First-principles data

## the reaction CHCHCHCHC* → CCHCHCHC* + H* on Ni/Si-terminated NiSi(010) (axes b < a < c)
r2SCAN+rVV10//rev-vdW-DF2 results
remark: not checked against measurements; the surface itself rearranges
reaction energy (each species adsorbed separately): 0.78 eV

## hydrogenated amorphous silicon nitride (a-SiN:H, 20 at.% H, Si44N62H26 supercell), reaction Si-H + H2S → Si-SH + H2 of one molecule with one Si-H bond, min. found across such bonds
rev-vdW-DF2 on r2SCAN+rVV10 geometries results
remark: the same calculation in r2SCAN+rVV10 missed its lab check on reaction energies; the glass is a bond-switching model
reaction energy (from the free gas and the empty glass, with the by-product removed to the gas, negative if favourable): -0.95 eV

## HCOO(ads) → CO2(ads) + H(ads) on the Ir(111) surface
rev-vdW-DF2 results
remark: not checked against measurements
reaction energy (each species adsorbed separately): 0.20 eV

## a-Al2O3 with an OH site density of 7.2 sites/nm², reaction SiMe3Cl → SiMe3* + Cl* (SiMe3Cl = chlorotrimethylsilane), simulation cell cross-section 1.11 nm²
ωB97M-V//r2SCAN+rVV10 results
remark: not checked against measurements; one patch of a glass that a learned potential made; the slab has a lower form
reaction energy (from the separated reactants to the adsorbed products): -0.53 eV

## bare TiN(100), reaction [CH3S]* + Ru(tmm)(CO)3 → [CH3S]Ru(tmm)(CO)2* + CO (Ru(tmm)(CO)3 = tricarbonyl(trimethylenemethane)ruthenium) at a full inhibitor layer of methanethiol (bound by MeSH → CH3S* + ½ H2; 6.2 per nm²), 1.78 nm² cell
rev-vdW-DF2//r2SCAN+rVV10 results
remark: not checked against measurements
reaction energy (from the separated reactants to the separated products): 1.18 eV

## SiOCH, modeled as methylated amorphous SiO2 with 2.8 Si-CH3 and 1.4 OH per nm², reaction O-H* + Ru(dmpd)2 → O-Ru(dmpd)* + Hdmpd (Ru(dmpd)2 = bis(2,4-dimethylpentadienyl)ruthenium) at a full inhibitor layer of bis(dimethylamino)dimethylsilane (bound by SiMe2(NMe2)2 + H* → SiC4H12N* + C2H7N; 0.7 per nm²), simulation cell cross-section 1.45 nm²
rev-vdW-DF2//r2SCAN+rVV10 results
remark: not checked against measurements; one patch of a glass that a learned potential made; the slab may have a lower form
reaction energy (from the separated reactants to the adsorbed products): 1.84 eV
reaction energy (from the separated reactants to the separated products): 1.52 eV

## CH3CHCH(ads) → CH3CCH(ads) + H(ads) on the Ru(10-15) surface
r2SCAN+rVV10//rev-vdW-DF2 results
remark: not checked against measurements
reaction energy (each species adsorbed separately): -0.75 eV

## CHOH(ads) → COH(ads) + H(ads) on the Mo(110) surface
r2SCAN+rVV10//rev-vdW-DF2 results
remark: not checked against measurements
reaction energy (each species adsorbed separately): -0.83 eV